formula  symmetry  case  method  remark  result  experimental value
CsH (cesium hydride)  P6$_{3}$/mmc, hexagonal  -  SCAN+rVV10  -  calculated energy band gap 2.48 eV  CsH (Fm-3m): band gap = 4.4 eV (at zero pressure)
VSnS$_{4}$  C2/m, monoclinic  2D form, layer count 1  HSE06+D3(BJ)  doubtful: the cells may be in different spin or electronic states, so their differences needn't come from the stated change  calculated energy band gap 0.54 eV  -
Ag5In4  P-1  -  DFT-LDA  -  near-Fermi-level density of states (DOS, window half-width ≈ 0.4 eV) 0.332 states/eV per atom  -
Ca$_{3}$LaZn$_{8}$  P3, trigonal  neutral vacant calcium site (Va$_{Ca}$) (next to 3 Ca, 1 La and 12 Zn), 36-site supercell, all Δμ = 0 relative to the elemental phases  DFT-LDA  doubtful: it includes the strain energy of another functional's geometry  E$_{f}$ 1.36 eV  -
NbPtPd$_{4}$  Cmmm, orthorhombic  -  HSEsol  -  near-Fermi-level density of states (DOS, window half-width ≈ 0.4 eV) 0.447 states/eV per atom  -
Cd$_{7}$HgSe$_{8}$  P3m1, trigonal  sulfur-for-selenium substitution (S$_{Se}$) (site 4 of 8), site fraction 1/24  DFT (PBEsol)  -  calculated max. energy gap near E$_{F}$ 0.252 eV; calculated ε(lowest unoccupied) − ε(highest occupied) 0.252 eV  -
Hf$_{3}$PtSe$_{8}$  C2/m, monoclinic  neutral vacant hafnium site (Va$_{Hf}$) (site 1 of 2), periodic cell with 36 atoms  evGW@r2SCAN  doubtful: the step to a band edge, which was taken from another method's bands, may not hold here  calculated max. energy gap near E$_{F}$ 0.879 eV; calculated ε(lowest unoccupied) − ε(highest occupied) 0.879 eV  -
MgPb$_{3}$Se$_{2}$Te$_{2}$  R3m, rhombohedral  -  HISS  -  calculated max. energy gap near E$_{F}$ 1.060 eV; calculated ε(lowest unoccupied) − ε(highest occupied) 1.060 eV  -